First-principles data

We ran DFT (r2SCAN) on an In atom (with a share of the trapped electrons; neighbours O at 2.29, 2.41 and 2.50 Å; nearest metal Zn at 3.04 Å; 2.51 Å from the defect) at interstitial H (charge -1; as a hydroxyl; nearest metals In at 2.5 Å, In at 2.7 Å, Zn at 2.8 Å, In at 2.8 Å and In at 3.1 Å) in low-density a-InGaZnO$_4$ model with ρ = 5.24 g·cm⁻³ (remark: a learned potential made the glass; metals trap two of the electrons, and in HSE06 such forms are almost never as stable as charge +1; includes a lasting rearrangement of the glass) and found that its s-electron gain inside the atomic sphere vs. the same atom with no defect is 0.40.